crystal	symmetry	case	theory	result
(BixSb1−x)2Te3 (x = 0.6335)	R-3m	statistically disordered mixed crystal	HSE06 hybrid DFT	conduction band edge near k = (0, 0.07, 1.04) relative to the VBM 0.86 eV; E_c(k) − E_VBM at zone-boundary k = (0.5, 0, 0.5) 0.96 eV; conduction band edge near k = (0.07, 0.07, 0) relative to the VBM 0.97 eV; conduction band edge near k = (0.23, 0, 0.8) relative to the VBM 1.06 eV
ZnSi(As1−xPx)2 (x = 0.75)	I-42d	statistically disordered mixed crystal	HSE06 hybrid DFT	conduction band edge near k = (0.07, 0, 1) relative to the VBM 2.07 eV
PtxPd1−xS (x = 0.75)	P4_2/m	statistically disordered mixed crystal	HSE06 hybrid DFT	conduction band edge near k = (0.29, 0.39, 0.5) relative to the VBM 1.39 eV
Hf0.233Ti0.767S3	P21/m	random alloy	HSE06 hybrid DFT	conduction band edge near k = (0.2, 0, −0.05) relative to the VBM 1.49 eV; E_c(k) − E_VBM at zone-boundary k = (0.5, 0, −0.5) 1.58 eV; E_c(k) − E_VBM at zone-boundary k = (0.5, 0, 0) 1.67 eV